Rb2PdF3Cl (Amm2), (110) surface, 3.5 Å film | DFT-PBEsol | electron affinity: 2.93 eV
tetragonal AgInS₂, Cd atom occupying an In lattice site, site fraction 1/8 | r2SCAN+rVV10 | substitution energy: 1.15 eV
ThAu₂In (Fm3̄m) | WC (remark: doubtful) | density of states within about 0.2 eV of the Fermi level: 0.449 states/eV per atom | mean Fermi velocity: 8.337 10⁵ m/s
Fe₄Pt₂Pd₃(100) surface (C2/m), thickness t = 8.0 Å | HLE17 | work function: 4.93 eV
AlB3PSbAs2 (Cm) | hybrid DFT (HSE06) (remark: doubtful) | calculated band gap: 0.22 eV
LiFeAs2O7 (C2) | DD-r2SCANH | calculated widest gap near the Fermi level: 4.599 eV | calculated gap between filled and empty levels: 4.599 eV | largest spin moment on one atom: 4.311 μB [measured: ordered moment = 4.28 μB (for Fe, incommensurate spiral structure, neutron powder diffraction)]
Sc4RhInGa2 (R-3m), (11-20) surface, 4.7 Å film | DFT-PBEsol | surface energy: 1.19 J/m2
CrAl₂(001) surface (I4₁/amd), thickness t = 5.8 Å | DFT (LDA) (remark: doubtful: it includes the strain energy of another functional's geometry) | surface energy: 1.92 J/m2
LiBaBi (P4/nmm), neutral Ba-site vacancy, vs. pure elements, 24 atoms/cell | GAM (remark: doubtful) | formation energy: 1.99 eV
MgY2Ag (P4/mmm), (110) surface, 13.0 Å film | DFT (r2SCAN) | surface energy: 1.08 J/m2
Ga₆Te₅Se, Hg atom occupying a Ga lattice site (site 2 of 6) in a sheet, site fraction 1/18 | DFT-PBEsol (remark: doubtful) | net spin moment of the cell: 0.500 μB | largest spin moment on one atom: 0.051 μB
Nb₂Rh₅Pt₅ (C2/m) | DFT (r2SCAN) | volume: 14.9 Å³/atom
CoAs₂O₆(101̄1) surface (P3̄1m), thickness t = 6.1 Å | PBEsol+DMFT (remark: not the ground state) | calculated band gap: 2.63 eV
ZrSnPt2S8 (P-3m1), neutral S vacancy (site 4 of 4), 36-atom cell, from the pure elements | r2SCAN+D3(BJ) | formation energy: 2.31 eV
Al₂TeSe₄ (I4/m), Cl atom occupying a Se lattice site, site fraction 1/16 | hybrid DFT (HSE06) (remark: doubtful: it includes the strain energy of another functional's geometry) | substitution energy: 0.13 eV
HgZnSe₂ (I4̄2d), Ga atom occupying a Zn lattice site, site fraction 1/8 | DFT (LDA) (remark: doubtful: it includes the strain energy of another functional's geometry) | substitution energy: 0.72 eV
SrTeF6 (C2/m) | DFT-PBEsol (remark: doubtful) | electron effective mass: 1.15 m_e
Pt₃Ni₂Al (Cmmm) | DFT (r2SCAN) (remark: doubtful) | formation energy: -0.49 eV/atom
LiBa₂AlS₄ (P2₁/m) | DFT-PBEsol (remark: without LO-TO splitting) | highest zone-center phonon: 463 cm-1
GeTe, Br atom occupying a Te lattice site (2-fold site) in a sheet, site fraction 1/16 | DFT-PBEsol (remark: doubtful) | substitution energy: -0.31 eV
Sc₂FeAg(110) surface (P4/mmm), thickness t = 6.6 Å | PET-OMat-S (machine-learned potential) | surface energy: 1.32 J/m2
Heusler Co₂MnGa (Fm3̄m), Cu atom occupying a Mn lattice site, site fraction 1/8 | AM05 | density of states within about 0.4 eV of the Fermi level: 0.797 states/eV per atom | spin polarisation near the Fermi level: 32.84 % | net spin moment of the cell: 30.9 μB | largest spin moment on one atom: 2.748 μB
Cd4Zn4Se7Te (Pm), Al substituting for Zn (site 4 of 4), 1 in 8 | DFT (r2SCAN) | lattice constant a: 7.310 Å | lattice constant b: 4.234 Å | lattice constant c: 14.06 Å | mean distance from the doped site to its 4 nearest neighbours: 2.475 Å | change in volume per atom: 1.324 %
InAl₃PAs₃(112̄0) surface (R3m), thickness t = 4.1 Å | DFT (r2SCAN) | electron affinity: 3.59 eV